Calculations on a single copper adatom on the silicon (100)-(2×1) surface with one fluorine atom bonded to every dimer atom (with any surface reaction taken into account) with rev-vdW-DF2 (remark: the same calculation in r2SCAN+rVV10 missed its lab check; an atom lies within the surface; it reacts with the surface, and a lower structure may well be missing) yield an atomic binding energy to the surface, referenced to the atom in vacuum (positive if bound) of 1.86 eV.
Calculations on Ga on Zn's site next to a vacancy of Zn in InGaZnO4 (P2/m) (Ga and Zn ordered in rows, charge 0, spin 1/2, about Cs symmetry, nucleus: Ga with 5 O at 1.86 to 2.15 Å, 4.47 Å from the atom with the most spin, mean of 2 alike) with r²SCAN on HSE06 geometries (remark: this charge is never the stable one) yield a C$_{Q}$(⁶⁹Ga) of 12.8 MHz and a ∫(ρ↑ − ρ↓) dV over the atom's Voronoi cell of 0.000 electrons.
Calculations on a Ta atom (bonded to 5 Cl, and to O of the surface) of intact adsorbed TaCl5 on (0001) surface of α-quartz (SiO$_{2}$) with 9.7 geminal silanol groups per nm² (adsorbed at a surface density of 0.70 × 10¹⁴ per cm²) with r²SCAN ΔSCF on r²SCAN+rVV10 geometries (remark: not checked against measurements; less sure for a transition metal in a compound) yield a XPS chemical shift of Ta 4f7/2 vs. Ta bonded to 5 Cl in TaCl$_{5}$(g) of -0.80 eV, a Ta 4f7/2 binding-energy shift excluding final-state relaxation, relative to Ta coordinated to 5 Cl in gaseous TaCl$_{5}$ of -0.04 eV and a Ta 4f7/2 final-state shift (screening part only) vs. Ta bonded to 5 Cl in TaCl$_{5}$(g) of -0.76 eV.
Calculations on the reaction Ru(chd)(CO)3 → C9H7O3Ru* + H* (by C-H scission; Ru(chd)(CO)3 = tricarbonyl(1,3-cyclohexadiene)ruthenium) at a full inhibitor layer of pyridine (bound by pyridine → pyridine*; 2.5 per nm²) on clean Ru(0001) (1.57 nm² supercell, gas pressure 10 Pa) with transition-state theory on optB88-vdW//r²SCAN+rVV10 (remark: not checked against measurements; the inhibitors move aside, over an unknown barrier; with estimated vibrations) yield a log10 k$_{fwd}$ (k$_{fwd}$ in s⁻¹, adsorbed reactant) at 250 °C of -5.2.